Relaxed structures from a DFT study of the As vacancy at the perfect screw dislocation in GaAs (F-43m)

They can include metastable forms and reference structures, such as a clean host or a free molecule. Learned potentials proposed many of the starting structures, and made any amorphous part.

The defect in the dipole's cell (As287Ga288, charge +1), relaxed in r2SCAN:
575
Lattice="21.2493 -19.6576 2.0034 20.655 19.6576 -2.0062 0 0 16.0337" pbc="T T T"
Ga 30.111 10.246 -0.988
As 27.778 9.485 -0.775
Ga 13.838 6.893 -0.667
As 13.839 9.348 -0.733
As 25.457 6.243 -0.606
Ga 16.154 10.179 -0.594
Ga 23.125 10.252 -0.576
As 16.148 12.635 -0.556
Ga 25.43 13.554 -0.601
As 18.511 6.126 -0.503
Ga 20.82 6.966 -0.495
As 20.81 9.419 -0.535
As 23.116 12.709 -0.513
Ga 18.46 13.472 -0.475
Ga 18.541 3.675 -0.357
As 18.435 15.927 -0.328
Ga 20.739 16.776 -0.301
Ga 16.433 0.385 -0.032
Ga 40.735 0.4 0.022
Ga 30.055 0.642 0.029
As 20.663 19.227 -0.035
As 14.192 -0.499 0.05
Ga 5.791 0.481 0.112
As 25.705 -3.646 0.419
Ga 14.123 -2.949 0.389
As 5.69 2.922 0.389
Ga 36.001 3.616 0.411
Ga 28.022 -2.828 0.605
As 33.686 2.742 0.563
Ga 8.005 3.697 0.627
As 11.854 -3.877 0.695
As 8.008 6.165 0.746
Ga 11.813 -6.291 0.77
As 30.357 -6.872 0.927
Ga 31.301 6.978 0.874
Ga 30.386 -9.363 0.977
As 10.327 9.416 1.005
As 31.297 9.428 0.966
As 9.461 -6.961 1.111
Ga 10.325 6.95 1.076
Ga 32.691 -6.137 1.222
Ga 29.002 3.884 1.213
As 28.95 6.291 1.181
Ga 12.659 10.184 1.222
As 32.657 -3.649 1.317
As 12.728 2.789 1.34
Ga 26.615 10.275 1.282
Ga 26.415 0.724 1.448
As 15.016 6.095 1.382
Ga 24.304 6.982 1.448
As 17.322 9.38 1.428
As 24.299 9.44 1.415
As 26.615 12.736 1.357
Ga 14.972 13.453 1.434
Ga 7.041 -2.768 1.526
As 26.656 3.09 1.495
Ga 15.031 3.637 1.528
As 21.99 6.156 1.521
Ga 17.331 6.925 1.478
Ga 19.635 10.215 1.473
As 19.623 12.67 1.523
Ga 21.934 13.507 1.517
As 4.74 -3.644 1.58
Ga 35.003 -2.922 1.594
As 10.715 -0.566 1.666
As 19.715 2.852 1.685
Ga 22.013 3.706 1.665
As 21.899 15.961 1.676
As 34.875 -0.476 1.894
Ga 12.948 0.373 1.928
As 17.513 -0.449 2.037
As 24.389 -0.396 2.037
Ga 2.286 0.435 2.002
Ga 19.807 0.408 1.993
Ga 37.211 0.375 1.997
As 6.96 -0.333 2.096
As 20.012 -16.807 2.287
Ga 22.315 -15.953 2.307
As 22.21 -3.677 2.316
Ga 17.57 -2.901 2.287
As 22.287 -13.498 2.447
As 15.269 -3.747 2.41
Ga 24.532 -2.871 2.384
As 37.169 2.815 2.374
Ga 4.536 3.73 2.41
Ga 17.634 -12.738 2.486
Ga 24.598 -12.659 2.526
As 17.623 -10.28 2.543
Ga 19.937 -9.44 2.499
As 19.926 -6.981 2.454
Ga 15.281 -6.2 2.542
Ga 22.237 -6.138 2.469
Ga 30.553 0.79 2.52
As 15.316 -13.579 2.576
As 24.592 -10.199 2.562
As 26.894 -6.893 2.64
Ga 10.611 -2.913 2.615
Ga 26.905 -9.355 2.702
As 9.176 3.015 2.729
Ga 32.514 3.666 2.7
Ga 12.973 -9.467 2.751
As 12.97 -7.02 2.771
As 32.481 6.118 2.808
Ga 29.175 -5.975 2.88
As 29.114 -3.426 2.852
Ga 30.11 10.244 3.028
Ga 9.078 0.609 3.072
As 11.519 6.115 3.147
As 33.906 -7.019 3.215
Ga 8.288 -6.101 3.183
As 30.125 3.041 3.193
Ga 11.523 3.646 3.239
Ga 13.838 6.923 3.343
Ga 27.781 6.994 3.263
As 13.826 9.385 3.276
As 27.784 9.451 3.257
As 8.314 -3.632 3.36
Ga 31.504 -2.91 3.376
As 25.48 6.143 3.443
Ga 16.147 10.193 3.414
Ga 23.121 10.241 3.435
As 16.138 12.65 3.45
Ga 25.425 13.543 3.402
As 18.502 6.113 3.505
Ga 20.813 6.955 3.519
As 20.806 9.409 3.474
As 23.113 12.698 3.494
Ga 18.451 13.483 3.534
As 36.207 -3.749 3.57
Ga 3.544 -2.838 3.644
As 16.219 2.812 3.592
Ga 25.506 3.673 3.604
Ga 38.514 -2.906 3.692
As 23.188 2.881 3.688
Ga 18.528 3.658 3.654
As 18.421 15.938 3.681
Ga 20.726 16.786 3.712
As 38.449 -0.454 3.938
As 3.389 -0.398 3.988
As 20.982 -0.429 4.014
Ga 16.269 0.374 3.979
Ga 23.26 0.444 4.029
Ga 33.848 0.368 4.035
Ga 40.747 0.399 3.995
As 20.637 19.236 3.986
As 13.94 -0.48 4.078
Ga 5.656 0.438 4.076
As 23.483 -16.773 4.287
Ga 18.83 -15.999 4.321
As 18.732 -3.727 4.305
Ga 21.031 -2.88 4.289
As 31.568 -0.562 4.3
Ga 14.076 -2.925 4.396
As 5.711 2.906 4.398
Ga 35.982 3.631 4.439
As 18.801 -13.544 4.47
As 25.762 -13.473 4.536
Ga 21.115 -12.7 4.46
As 21.102 -10.244 4.506
Ga 23.416 -9.403 4.549
As 16.449 -7.02 4.533
As 23.403 -6.945 4.5
Ga 18.758 -6.182 4.451
As 25.696 -3.65 4.453
Ga 14.157 -12.756 4.627
Ga 16.458 -9.474 4.564
Ga 25.718 -6.105 4.605
As 33.668 2.786 4.619
Ga 28.074 -12.652 4.712
As 14.145 -10.308 4.705
As 28.072 -10.197 4.726
As 11.742 -3.663 4.681
Ga 7.998 3.834 4.688
Ga 11.757 -6.148 4.772
Ga 27.861 -2.432 4.775
As 7.986 6.257 4.769
As 30.391 -6.94 4.886
Ga 31.27 6.91 4.889
Ga 30.391 -9.404 4.954
As 10.33 9.424 5.01
As 31.278 9.376 4.97
As 9.448 -6.951 5.13
Ga 10.33 6.963 5.081
Ga 32.745 -6.277 5.212
As 28.954 6.086 5.204
As 32.779 -3.857 5.285
Ga 28.913 3.599 5.343
Ga 12.657 10.192 5.26
Ga 26.602 10.277 5.285
As 12.72 2.738 5.378
As 15.009 6.077 5.385
Ga 24.307 6.963 5.447
As 17.318 9.377 5.43
As 24.296 9.424 5.419
As 26.598 12.73 5.366
Ga 7.06 -2.813 5.5
As 26.713 2.537 5.458
Ga 15.027 3.611 5.543
As 21.989 6.147 5.527
Ga 17.323 6.918 5.485
Ga 19.633 10.215 5.478
As 19.625 12.672 5.526
Ga 14.973 13.451 5.453
Ga 21.939 13.512 5.521
As 4.746 -3.661 5.58
Ga 35.057 -2.95 5.589
Ga 26.907 -0.135 5.745
Ga 9.042 0.555 5.679
As 19.71 2.845 5.688
Ga 22.011 3.694 5.671
As 21.91 15.969 5.675
As 35.108 -0.497 5.912
As 17.505 -0.463 5.982
As 6.834 -0.392 6.026
As 24.454 -0.448 6.018
Ga 2.279 0.436 6.046
Ga 19.789 0.396 5.961
Ga 37.362 0.378 5.999
Ga 12.853 0.332 6.141
As 20.008 -16.812 6.289
Ga 22.312 -15.963 6.309
As 22.158 -3.723 6.337
Ga 17.555 -2.911 6.282
As 15.256 -3.763 6.392
Ga 24.442 -2.883 6.369
As 37.192 2.812 6.373
Ga 4.532 3.727 6.392
As 22.286 -13.508 6.453
Ga 17.628 -12.739 6.499
Ga 24.597 -12.666 6.535
Ga 19.928 -9.451 6.511
As 19.908 -6.999 6.469
Ga 15.27 -6.218 6.538
Ga 22.217 -6.169 6.482
As 15.312 -13.572 6.6
As 17.615 -10.285 6.557
As 24.585 -10.212 6.569
As 26.893 -6.934 6.643
Ga 12.953 -9.493 6.726
Ga 26.902 -9.39 6.705
As 12.952 -7.036 6.718
As 29.212 -3.661 6.68
As 9.171 2.869 6.661
Ga 29.21 -6.115 6.834
Ga 10.608 -3.016 6.828
Ga 32.428 3.643 6.767
As 32.457 6.102 6.835
As 31.636 -0.576 6.945
Ga 30.099 10.217 7.029
As 10.698 -0.59 7.089
Ga 8.265 -6.112 7.203
Ga 31.541 -3.011 7.185
Ga 11.478 3.645 7.214
As 11.503 6.109 7.151
Ga 27.769 6.975 7.21
As 27.774 9.429 7.237
As 33.903 -7.011 7.275
As 30.127 2.847 7.323
Ga 13.834 6.894 7.347
As 13.836 9.349 7.278
As 8.27 -3.655 7.4
As 25.497 6.047 7.385
Ga 16.149 10.181 7.422
Ga 23.125 10.246 7.434
Ga 25.427 13.553 7.414
Ga 25.546 3.539 7.474
As 18.508 6.123 7.512
Ga 20.818 6.96 7.52
As 20.808 9.415 7.481
As 16.146 12.637 7.457
As 23.113 12.705 7.501
Ga 18.457 13.475 7.54
As 36.207 -3.753 7.6
Ga 3.559 -2.829 7.645
As 16.241 2.817 7.607
Ga 38.51 -2.907 7.713
As 23.194 2.847 7.673
Ga 18.539 3.67 7.658
As 18.435 15.93 7.686
Ga 20.737 16.781 7.715
Ga 33.807 0.345 7.852
As 38.445 -0.459 7.998
As 3.487 -0.385 8
As 20.942 -0.437 8.004
Ga 16.431 0.381 7.981
Ga 23.244 0.405 7.959
Ga 40.731 0.401 8.029
As 20.662 19.231 7.975
As 14.189 -0.502 8.066
As 27.794 -0.459 8.061
Ga 5.791 0.481 8.13
As 23.475 -16.771 8.298
Ga 18.839 -15.991 8.328
As 18.704 -3.729 8.317
Ga 21.002 -2.883 8.297
Ga 29.982 0.545 8.341
As 25.7 -3.671 8.432
Ga 14.118 -2.954 8.406
As 5.689 2.921 8.405
Ga 35.989 3.615 8.433
As 18.807 -13.541 8.477
As 25.764 -13.475 8.548
Ga 21.118 -12.701 8.465
As 21.103 -10.248 8.513
As 16.43 -7.019 8.544
As 23.403 -6.959 8.507
Ga 18.741 -6.184 8.461
Ga 14.13 -12.748 8.642
Ga 16.442 -9.475 8.574
Ga 23.416 -9.411 8.559
Ga 25.714 -6.117 8.605
Ga 28.038 -2.852 8.611
As 33.679 2.745 8.6
Ga 8.004 3.696 8.645
As 14.119 -10.287 8.715
As 11.85 -3.887 8.711
Ga 28.07 -12.634 8.757
As 28.074 -10.185 8.752
Ga 11.805 -6.303 8.787
As 8.008 6.162 8.764
As 30.399 -6.951 8.899
Ga 31.284 6.957 8.903
Ga 30.406 -9.414 8.974
As 10.329 9.404 9.028
As 31.289 9.412 8.986
As 9.454 -6.983 9.126
Ga 10.327 6.942 9.097
Ga 32.707 -6.148 9.23
As 28.941 6.246 9.206
Ga 12.661 10.174 9.239
As 32.701 -3.659 9.316
Ga 28.948 3.826 9.281
Ga 26.614 10.264 9.28
As 12.725 2.792 9.359
As 15.013 6.096 9.398
Ga 24.325 6.931 9.4
As 17.317 9.381 9.444
As 24.307 9.404 9.4
As 26.614 12.727 9.364
Ga 7.039 -2.77 9.542
Ga 15.029 3.637 9.543
As 21.998 6.138 9.521
Ga 17.327 6.925 9.491
Ga 19.631 10.216 9.485
As 19.619 12.671 9.539
Ga 14.976 13.449 9.451
Ga 21.93 13.511 9.528
As 4.737 -3.645 9.597
Ga 35.034 -2.925 9.601
As 26.671 2.874 9.562
As 10.716 -0.568 9.683
As 19.719 2.845 9.692
Ga 22.025 3.685 9.66
As 21.895 15.963 9.692
As 34.908 -0.477 9.901
Ga 12.948 0.374 9.945
As 24.341 -0.417 10.029
Ga 2.285 0.437 10.016
Ga 19.802 0.399 9.994
Ga 26.599 0.426 9.955
Ga 37.233 0.379 10.007
As 17.508 -0.454 10.052
As 6.959 -0.334 10.113
As 20.009 -16.808 10.3
Ga 22.313 -15.955 10.322
As 22.191 -3.7 10.328
Ga 17.561 -2.905 10.308
As 15.262 -3.751 10.43
Ga 24.496 -2.859 10.364
As 37.179 2.819 10.386
Ga 4.536 3.729 10.427
As 22.284 -13.502 10.463
Ga 17.629 -12.742 10.503
Ga 24.595 -12.666 10.543
Ga 19.93 -9.448 10.515
As 19.915 -6.992 10.471
Ga 22.224 -6.153 10.481
As 15.311 -13.581 10.596
As 17.616 -10.286 10.56
As 24.59 -10.209 10.578
Ga 15.274 -6.205 10.561
Ga 10.61 -2.916 10.63
Ga 26.902 -9.368 10.718
As 26.905 -6.914 10.652
As 29.271 -3.658 10.721
As 9.177 3.014 10.747
Ga 32.489 3.651 10.731
Ga 12.964 -9.476 10.77
As 12.964 -7.027 10.789
As 32.482 6.112 10.831
Ga 29.237 -6.123 10.854
Ga 30.034 0.612 10.939
Ga 30.112 10.254 11.04
Ga 9.078 0.608 11.089
As 33.913 -7.03 11.229
Ga 8.286 -6.107 11.194
As 30.139 3.019 11.236
As 11.516 6.121 11.174
Ga 11.523 3.65 11.26
Ga 27.778 7.024 11.255
As 13.824 9.385 11.297
As 27.783 9.473 11.264
As 8.313 -3.636 11.374
Ga 31.578 -2.936 11.385
As 25.471 6.185 11.432
Ga 13.838 6.922 11.362
Ga 16.146 10.192 11.433
Ga 23.125 10.235 11.42
Ga 25.425 13.543 11.409
Ga 25.478 3.735 11.526
As 18.505 6.113 11.515
Ga 20.818 6.952 11.516
As 20.808 9.407 11.481
As 16.134 12.649 11.472
As 23.114 12.694 11.495
As 36.219 -3.753 11.587
As 16.221 2.814 11.606
Ga 18.449 13.482 11.553
Ga 38.522 -2.906 11.71
Ga 3.541 -2.836 11.66
As 23.185 2.885 11.695
Ga 18.532 3.658 11.659
As 18.418 15.938 11.705
Ga 20.724 16.786 11.733
As 27.931 -0.352 11.922
As 38.465 -0.453 11.951
As 3.386 -0.396 12.004
As 20.964 -0.426 12.032
Ga 16.273 0.376 11.995
Ga 23.236 0.441 11.997
Ga 33.933 0.376 12.043
Ga 40.758 0.402 12.01
As 20.637 19.236 12.007
As 13.944 -0.477 12.096
Ga 5.654 0.439 12.093
As 23.483 -16.773 12.302
Ga 18.836 -15.996 12.336
As 18.736 -3.726 12.324
Ga 21.036 -2.876 12.3
As 31.705 -0.577 12.285
As 25.69 -3.645 12.44
Ga 14.077 -2.922 12.415
As 5.711 2.908 12.416
As 18.805 -13.541 12.486
Ga 21.117 -12.697 12.476
As 21.104 -10.241 12.522
As 16.451 -7.018 12.55
As 23.408 -6.944 12.51
Ga 18.759 -6.18 12.468
Ga 27.991 -2.783 12.54
Ga 36.007 3.644 12.453
As 25.761 -13.475 12.554
Ga 14.153 -12.755 12.645
Ga 16.459 -9.472 12.581
Ga 23.418 -9.402 12.564
Ga 25.723 -6.106 12.61
As 33.703 2.792 12.622
Ga 28.074 -12.655 12.73
As 14.147 -10.305 12.722
As 28.073 -10.203 12.744
As 11.743 -3.659 12.699
Ga 7.999 3.835 12.706
Ga 11.758 -6.143 12.788
As 7.986 6.258 12.788
As 30.404 -6.969 12.921
Ga 31.294 6.957 12.896
Ga 30.397 -9.424 12.986
As 31.292 9.413 12.987
As 9.45 -6.943 13.145
Ga 10.326 6.973 13.112
As 10.322 9.44 13.055
Ga 32.759 -6.306 13.233
As 28.965 6.198 13.219
As 32.804 -3.889 13.311
Ga 28.945 3.748 13.291
Ga 12.657 10.187 13.286
Ga 26.603 10.297 13.293
As 12.723 2.741 13.396
As 15.013 6.078 13.403
Ga 24.283 7.017 13.428
As 17.322 9.376 13.447
As 24.289 9.463 13.422
As 26.599 12.745 13.379
Ga 7.06 -2.812 13.513
As 21.984 6.161 13.536
Ga 17.329 6.917 13.499
Ga 19.639 10.212 13.49
As 19.628 12.67 13.541
Ga 14.969 13.448 13.479
Ga 21.944 13.504 13.532
As 4.745 -3.661 13.593
Ga 35.074 -2.959 13.609
As 26.643 2.945 13.559
Ga 15.031 3.613 13.559
Ga 9.042 0.555 13.695
As 19.708 2.854 13.702
Ga 22.004 3.71 13.667
As 21.912 15.963 13.691
As 35.163 -0.504 13.926
Ga 26.739 0.513 13.852
As 17.508 -0.456 14.004
As 6.833 -0.391 14.042
As 24.452 -0.38 14.023
Ga 19.79 0.408 13.977
Ga 37.403 0.381 14.022
Ga 2.279 0.437 14.065
Ga 12.856 0.335 14.159
As 20.014 -16.809 14.305
Ga 22.316 -15.959 14.326
As 22.212 -3.68 14.342
Ga 17.565 -2.905 14.3
As 15.265 -3.754 14.409
Ga 24.515 -2.828 14.386
As 37.208 2.815 14.388
Ga 4.533 3.73 14.41
As 22.289 -13.504 14.47
Ga 17.64 -12.727 14.515
Ga 19.94 -9.434 14.527
As 19.928 -6.977 14.483
Ga 22.24 -6.138 14.491
As 15.326 -13.559 14.615
Ga 24.599 -12.663 14.552
As 17.627 -10.271 14.573
As 24.587 -10.207 14.585
Ga 15.279 -6.208 14.555
Ga 12.966 -9.472 14.741
Ga 26.903 -9.386 14.719
As 12.961 -7.02 14.735
As 26.896 -6.927 14.654
As 29.204 -3.641 14.695
As 9.172 2.87 14.678
Ga 32.491 3.672 14.742
Ga 10.61 -3.011 14.844
As 31.705 -0.613 14.831
As 32.476 6.129 14.839
Ga 29.211 -6.105 14.851
As 10.7 -0.586 15.106
Ga 8.268 -6.103 15.217
Ga 31.55 -3.031 15.192
Ga 11.479 3.645 15.232
As 11.506 6.109 15.171
Ga 27.776 7.047 15.232
As 33.898 -7.017 15.309
As 30.153 2.957 15.258
As 8.272 -3.648 15.416
Ga 25.442 3.814 15.515
As 36.197 -3.755 15.634
As 16.244 2.82 15.626
Ga 38.503 -2.909 15.739
Ga 3.561 -2.831 15.661
As 23.174 2.904 15.699
Ga 33.836 0.335 15.842
As 38.45 -0.46 16.032
As 3.487 -0.386 16.018
As 20.951 -0.416 16.031
As 27.863 -0.4 15.984
Ga 23.239 0.455 15.967
As 23.477 -16.769 16.316
Ga 18.851 -15.985 16.346
As 18.73 -3.713 16.331
Ga 21.034 -2.868 16.308
As 18.815 -13.533 16.493
Ga 21.125 -12.693 16.483
As 21.11 -10.237 16.53
As 23.41 -6.941 16.521
Ga 18.756 -6.17 16.476
As 25.766 -13.47 16.565
Ga 16.455 -9.462 16.59
Ga 23.422 -9.398 16.576
As 16.444 -7.006 16.559
Ga 25.722 -6.107 16.617
Ga 14.149 -12.73 16.655
As 14.132 -10.271 16.73
Ga 28.072 -12.627 16.774
As 28.071 -10.174 16.77
